Computed values

Task: estimate the SOGGA11 result for Pt7ZnCu [P312].
Answer: DOS within ~0.4 eV of E_F 0.868 states/eV per atom and Pt7Cu2–Pt7Zn2 mixing energy (P-31m endmembers as reference) -13.31 meV/atom

Task: estimate the HISS result for Ru2RhCo5 [P3m1].
Answer: DOS within ~0.4 eV of E_F 0.341 states/eV per atom, spin polarization around the Fermi energy -22.62 % and maximum local spin moment 2.267 Bohr magnetons

Q: What does DFT-r2SCAN give for Ir_{Cu} in AgCu [R-3m] (substitution level 1/16)?
A: The DOS within ~0.4 eV of E_F is 0.289 states/eV per atom.

Q: What does DFT-r2SCAN give for Mg3Pd12Ga [P4/mmm]?
A: The DOS within ~0.4 eV of E_F is 0.784 states/eV per atom.

Task: estimate the DFT-HSE06 result for Br_{O} (5-fold site) in Ba4Ir2O9 [P-3m1] (substitution level 1/18).
Answer: DOS within ~0.4 eV of E_F 0.066 states/eV per atom, spin polarization around the Fermi energy -81.77 %, total magnetic moment per cell 7 Bohr magnetons and maximum local spin moment 0.993 Bohr magnetons

Q: What does DFT-PBEsol give for Fe2Co4NiPd3 [P1]?
A: The DOS within ~0.4 eV of E_F is 1.031 states/eV per atom, the spin polarization around the Fermi energy is -56.94 %, the maximum local spin moment is 2.685 Bohr magnetons and the FeCo2Ni2–FeCo2Pd2 mixing energy (C2/m endmembers as reference) is 11.95 meV/atom.

Task: estimate the optB88-vdW result for Ag2Al3 [P-3m1].
Answer: DOS within ~0.4 eV of E_F 0.329 states/eV per atom

Q: What does DFT-HSE06 give for H_{i}⁰ in Sr3Ag2In9 [C2/m] (28-atom host supercell)?
A: The DOS within ~0.4 eV of E_F is 0.235 states/eV per atom.

Q: What does DFT-PBEsol give for a neutral Ga vacancy in La4GaSb [C2/c] (24-atom cell)?
A: The DOS within ~0.4 eV of E_F is 1.175 states/eV per atom.

Task: estimate the DFT-r2SCAN result for Mo_{Co} in L21 Co2MnGa (substitution level 1/16) (remark: doubtful).
Answer: DOS within ~0.4 eV of E_F 0.816 states/eV per atom, spin polarization around the Fermi energy -3.60 %, total magnetic moment per cell 34.32 Bohr magnetons and maximum local spin moment 3.070 Bohr magnetons

Q: What does r2SCAN+SOC give for PdAsS [P213]?
A: The DOS within ~0.4 eV of E_F is 0.426 states/eV per atom.

Task: estimate the DFT-r2SCAN result for V_{In}⁰ (site 1 of 3) in MgLa2Zn3In4 [P-4m2] (30-atom host supercell).
Answer: DOS within ~0.4 eV of E_F 0.368 states/eV per atom